Computed values

m-HfO2, Si replacing Hf next to an O monovacancy, C1-symmetric defect at the 3-fold O site, q = 0 by RPBE at r2SCAN's lattice => average distance between the defect Si atom and 2 neighboring O atoms 1.738 angstrom